r2SCAN+rVV10 gives Tl4SbBr7 (C2/m) a principal EFG component Vzz at the Sb site of 7.74 ×10²¹ V/m², an electric field gradient asymmetry η at the antimony nucleus of 0.67, an absolute value of the nuclear quadrupole coupling constant of antimony of 102 MHz and a position of the highest-frequency peak in the antimony NQR spectrum of 28.4 MHz.

r2SCAN meta-GGA predicts that LaCuIn4 (Cmcm) has a principal EFG component Vzz at the La site of 4.11 ×10²¹ V/m², an electric field gradient asymmetry η at the lanthanum nucleus of 0.79, an absolute value of the nuclear quadrupole coupling constant of lanthanum of 20.5 MHz, a position of the highest-frequency peak in the lanthanum NQR spectrum of 4.09 MHz, a principal EFG component Vzz at the Cu site of -0.57 ×10²¹ V/m² and an electric field gradient asymmetry η at the copper nucleus of 0.79.

r2SCAN+rVV10 predicts that triclinic TaTeCl9 (P-1) has a principal EFG component Vzz at the Ta site of 4.29 ×10²¹ V/m², an electric field gradient asymmetry η at the tantalum nucleus of 0.81, an absolute value of the nuclear quadrupole coupling constant of tantalum of 329 MHz, a position of the highest-frequency peak in the tantalum NQR spectrum of 65.6 MHz, a principal EFG component Vzz at the Te site of -26.8 ×10²¹ V/m² and an electric field gradient asymmetry η at the tellurium nucleus of 0.04.

r2SCAN meta-GGA gives hexagonal Rh3Al (P6_3/mmc) a principal EFG component Vzz at the Rh site of 1.46 ×10²¹ V/m², an electric field gradient asymmetry η at the rhodium nucleus of 0.03 and a principal EFG component Vzz at the Al site of 0.00 ×10²¹ V/m².

r2SCAN meta-GGA predicts that tetragonal CaSc4Au5 (P4/mmm) has a principal EFG component Vzz at the Ca site of -2.03 ×10²¹ V/m², an electric field gradient asymmetry η at the calcium nucleus of 0.00, an absolute value of the nuclear quadrupole coupling constant of calcium of 2.00 MHz and a position of the highest-frequency peak in the calcium NQR spectrum of 0.429 MHz.

r2SCAN meta-GGA gives trigonal Mg6PtAg2 (P-3m1) a principal EFG component Vzz at the Ag site of -1.03 ×10²¹ V/m² and an electric field gradient asymmetry η at the silver nucleus of 0.00.

r2SCAN+U gives melilite-type Ca2CoSi2O7 a principal EFG component Vzz at the Ca site of -2.85 ×10²¹ V/m², an electric field gradient asymmetry η at the calcium nucleus of 0.50, an absolute value of the nuclear quadrupole coupling constant of calcium of 2.81 MHz, a position of the highest-frequency peak in the calcium NQR spectrum of 0.588 MHz, a principal EFG component Vzz at the Co site of 1.04 ×10²¹ V/m² and an electric field gradient asymmetry η at the cobalt nucleus of 0.00.

r2SCAN meta-GGA gives orthorhombic Y3GaS6 (Cmc2_1) a principal EFG component Vzz at the Ga site of -2.59 ×10²¹ V/m², an electric field gradient asymmetry η at the gallium nucleus of 0.88, an absolute value of the nuclear quadrupole coupling constant of gallium of 10.7 MHz and a position of the highest-frequency peak in the gallium NQR spectrum of 6.02 MHz.

r2SCAN meta-GGA predicts that rhombohedral SrMg2Zn9 (R-3m) has a principal EFG component Vzz at the Sr site of 2.17 ×10²¹ V/m², an electric field gradient asymmetry η at the strontium nucleus of 0.00, an absolute value of the nuclear quadrupole coupling constant of strontium of 16.0 MHz, a position of the highest-frequency peak in the strontium NQR spectrum of 2.67 MHz and a principal EFG component Vzz at the Mg site of 0.01 ×10²¹ V/m².

r2SCAN+rVV10 predicts that monoclinic RbTiICl4 (C2/m) has a principal EFG component Vzz at the Rb site of -2.18 ×10²¹ V/m², an electric field gradient asymmetry η at the rubidium nucleus of 0.31, an absolute value of the nuclear quadrupole coupling constant of rubidium of 7.02 MHz, a position of the highest-frequency peak in the rubidium NQR spectrum of 3.57 MHz, a principal EFG component Vzz at the Ti site of -1.30 ×10²¹ V/m² and an electric field gradient asymmetry η at the titanium nucleus of 0.16.

r2SCAN+U predicts that tetragonal PdCrSbO6 (P4_2nm) has a principal EFG component Vzz at the Cr site of 1.38 ×10²¹ V/m², an electric field gradient asymmetry η at the chromium nucleus of 0.49, an absolute value of the nuclear quadrupole coupling constant of chromium of 5.00 MHz, a position of the highest-frequency peak in the chromium NQR spectrum of 2.60 MHz, a principal EFG component Vzz at the Sb site of -5.63 ×10²¹ V/m² and an electric field gradient asymmetry η at the antimony nucleus of 0.86.

r2SCAN+rVV10 predicts that K2PbBr4 (Cmmm) has a principal EFG component Vzz at the K site of -0.62 ×10²¹ V/m², an electric field gradient asymmetry η at the potassium nucleus of 0.46, an absolute value of the nuclear quadrupole coupling constant of potassium of 0.908 MHz, a position of the highest-frequency peak in the potassium NQR spectrum of 0.469 MHz, a principal EFG component Vzz at the Pb site of 5.19 ×10²¹ V/m² and an electric field gradient asymmetry η at the lead nucleus of 0.47.

r2SCAN+rVV10 predicts that monoclinic C4H10Cl4NbS2 (P2_1) has a principal EFG component Vzz at the Nb site of 8.75 ×10²¹ V/m², an electric field gradient asymmetry η at the niobium nucleus of 0.09, an absolute value of the nuclear quadrupole coupling constant of niobium of 67.7 MHz and a position of the highest-frequency peak in the niobium NQR spectrum of 11.3 MHz.

r2SCAN meta-GGA predicts that orthorhombic Tb2Ni2In (Cmmm) has a principal EFG component Vzz at the Ni site of 5.38 ×10²¹ V/m², an electric field gradient asymmetry η at the nickel nucleus of 0.62, an absolute value of the nuclear quadrupole coupling constant of nickel of 21.1 MHz, a position of the highest-frequency peak in the nickel NQR spectrum of 11.2 MHz, a principal EFG component Vzz at the In site of -11.9 ×10²¹ V/m² and an electric field gradient asymmetry η at the indium nucleus of 0.21.

r2SCAN meta-GGA gives orthorhombic Ba10TiRu4O20 (Fmm2) a principal EFG component Vzz at the Ti site of -3.47 ×10²¹ V/m², an electric field gradient asymmetry η at the titanium nucleus of 0.12, an absolute value of the nuclear quadrupole coupling constant of titanium of 20.8 MHz and a position of the highest-frequency peak in the titanium NQR spectrum of 4.44 MHz.

r2SCAN+rVV10 gives C4H16Cl4CuN6 (C2/c) a principal EFG component Vzz at the Cu site of -11.3 ×10²¹ V/m², an electric field gradient asymmetry η at the copper nucleus of 0.08, an absolute value of the nuclear quadrupole coupling constant of copper of 60.3 MHz and a position of the highest-frequency peak in the copper NQR spectrum of 30.2 MHz.

r2SCAN meta-GGA predicts that cubic YPt7 (Fm-3m) has a principal EFG component Vzz at the Y site of 0.00 ×10²¹ V/m².

r2SCAN meta-GGA gives G-phase Ti6Ni16Si7 a principal EFG component Vzz at the Ti site of 2.47 ×10²¹ V/m², an electric field gradient asymmetry η at the titanium nucleus of 0.00, an absolute value of the nuclear quadrupole coupling constant of titanium of 14.7 MHz and a position of the highest-frequency peak in the titanium NQR spectrum of 3.16 MHz.

r2SCAN meta-GGA predicts that hexagonal La3RhCu2In3 (P-62m) has a principal EFG component Vzz at the La site of 9.49 ×10²¹ V/m², an electric field gradient asymmetry η at the lanthanum nucleus of 0.19, an absolute value of the nuclear quadrupole coupling constant of lanthanum of 47.3 MHz, a position of the highest-frequency peak in the lanthanum NQR spectrum of 10.1 MHz, a principal EFG component Vzz at the Rh site of -6.13 ×10²¹ V/m² and an electric field gradient asymmetry η at the rhodium nucleus of 0.00.

r2SCAN+rVV10 predicts that monoclinic Rb2U2TiSe6 (C2/m) has a principal EFG component Vzz at the Rb site of -5.20 ×10²¹ V/m², an electric field gradient asymmetry η at the rubidium nucleus of 0.12, an absolute value of the nuclear quadrupole coupling constant of rubidium of 16.8 MHz, a position of the highest-frequency peak in the rubidium NQR spectrum of 8.41 MHz, a principal EFG component Vzz at the Ti site of 1.26 ×10²¹ V/m² and an electric field gradient asymmetry η at the titanium nucleus of 0.31.

r2SCAN meta-GGA predicts that Sn4(PO4)3 (R3c) has a principal EFG component Vzz at the P site of -1.27 ×10²¹ V/m² and an electric field gradient asymmetry η at the phosphorus nucleus of 0.44.

r2SCAN meta-GGA predicts that orthorhombic HfTi2AlN (Cmcm) has a principal EFG component Vzz at the N site of -0.62 ×10²¹ V/m², an electric field gradient asymmetry η at the nitrogen nucleus of 0.03, an absolute value of the nuclear quadrupole coupling constant of nitrogen of 0.308 MHz and a position of the highest-frequency peak in the nitrogen NQR spectrum of 0.233 MHz.

r2SCAN meta-GGA gives rhombohedral LaMg2Au2Zn2 (R-3m) a principal EFG component Vzz at the La site of -2.51 ×10²¹ V/m², an electric field gradient asymmetry η at the lanthanum nucleus of 0.00, an absolute value of the nuclear quadrupole coupling constant of lanthanum of 12.5 MHz, a position of the highest-frequency peak in the lanthanum NQR spectrum of 2.68 MHz, a principal EFG component Vzz at the Mg site of 0.00 ×10²¹ V/m² and a principal EFG component Vzz at the Zn site of 9.56 ×10²¹ V/m².

r2SCAN meta-GGA predicts that monoclinic Sc6CN2S3 (C2/m) has a principal EFG component Vzz at the C site of 0.18 ×10²¹ V/m², an electric field gradient asymmetry η at the carbon nucleus of 0.05 and a principal EFG component Vzz at the N site of 0.03 ×10²¹ V/m².